DFT results

Task: estimate the PBEsol result for Si(001) + 1 N + 3 O (structure 004560).
Answer: net change in energy since the start 0.57 eV